{"compound": "trigonal Ti₂Zr₃NbN₆", "space_group": "P3̄m1", "method": "HSE12", "cell volume per atom [Å³/atom]": 10.8}